DFT results

Compound, Case, Theory, Remark, "Reaction energy E_rxn, non-interacting separate adsorbates [eV]"
acac ligand loss from Al(acac)* to give Al* + acac* on Ru(10-11), acac: acetylacetonate, rev-vdW-DF2, this method puts whole depositions too far uphill, 0.12
the reaction AlH2(Me-amd)* → AlH(Me-amd)* + H* on Rh(111), "Me-amd: N,N'-dimethylacetamidinate", optB88-vdW//rev-vdW-DF2, this method puts whole depositions too far uphill; a bond is so stretched that an adsorbate may be little more than its pieces, -0.13